Computed values

Q: What does r2SCAN molecular dynamics give for one impact of a neutral 50 eV Ar atom on unterminated amorphous Al2O3 (along the surface normal, targeted 0.1 Å off the highest Al atom, path 0.10 Å from Al (0.5 Å below the top) and 1.69 Å from O (at the top), 0 K slab, depth zero at the host's highest atom, positive downward) (remark: one trajectory, not a mean; a learned potential made the glass)?
A: The potential energy change at 0.8 fs is -0.03 eV, the potential energy change at 5 fs is -0.03 eV, the potential energy change at 9.2 fs is 0.24 eV, the potential energy change at 13.4 fs is 2.52 eV, the potential energy change at 18.6 fs is 23.04 eV and the potential energy change at 19.5 fs is 24.39 eV.

Task: estimate the r2SCAN molecular dynamics result for one impact of a neutral 50 eV Ar atom on fluorinated monoclinic HfO2(-111), with 18.3 F per nm² (incident along the normal, aimed at a point 0.1 Å from the highest Hf atom, on a line that passes 0.54 Å from F 1.8 Å above the top and 0.10 Å from Hf at the top, slab at 0 K, depths below the host's highest atom, negative above it) (remark: the total energy wasn't well conserved; one trajectory, not a mean).
Answer: potential energy change at 0.8 fs 0.00 eV, potential energy change at 5 fs 0.14 eV, potential energy change at 9.2 fs 1.97 eV, potential energy change at 13.7 fs 11.66 eV, potential energy change at 16.8 fs 16.76 eV and potential energy change at 20.1 fs 11.33 eV

Q: What does r2SCAN molecular dynamics give for one impact of a neutral 25 eV Xe atom on Si(100)-(2×1) with Br-saturated dimers (1 Br on each dimer Si) (normal incidence, aim point 0.1 Å from the highest-lying Si, line–atom distances 0.77 Å (Br, 2.1 Å above top) and 0.10 Å (Si, at top), 0 K slab, depth = distance below the highest host atom, negative when above) (remark: one trajectory, not a mean)?
A: The potential energy change at 1.3 fs is -0.02 eV, the potential energy change at 11.6 fs is 0.00 eV, the potential energy change at 22.3 fs is 0.43 eV, the potential energy change at 33.3 fs is 2.99 eV, the potential energy change at 45.8 fs is 9.54 eV and the potential energy change at 48.8 fs is 9.86 eV.

Q: What does r2SCAN molecular dynamics give for the recoil ejection of N from the surface of N-modified Cu(111) (6.1 N nm⁻² added to the bare surface) (PKA: N with 4 N–Cu bonds to the surface, depth from topmost atom: 0.16 Å, E_PKA = 6.124 eV, direction: outward normal, cell: 0.66 nm², temperature: 0 K, one trajectory)?
A: The potential energy change at 86.74 fs is 5.43 eV and the potential energy change at 109.2 fs is 5.52 eV.